Computed values

LDA run on CuGeAsS (11-20) surface (R3m), 3.8 Å film finished: valence band maximum below the vacuum level = 5.40 eV
r2SCAN run on Cd₂OSe (110) surface (Cmc2₁), 10.8 Å film (remark: doubtful: the cells may differ in a second way, such as a distortion that only some of them made, so their differences needn't come from the stated change) finished: valence band maximum below the vacuum level = 5.76 eV